With DFT (LDA), we obtain for ordered BaAl1.5Ga0.5Se4 (Pm) (remark: doubtful: it includes the strain energy of another functional's geometry) a mixing enthalpy with respect to Cccm BaGa2Se4 and Cccm BaAl2Se4 of 0.425 meV/atom.
With rev-vdW-DF2+SOC, we obtain for the (110) surface of IrNi3 (P4/mmm) (11.0 Å film) (remark: doubtful: it includes the strain energy of another functional's geometry) a surface formation energy of 2.64 J m⁻².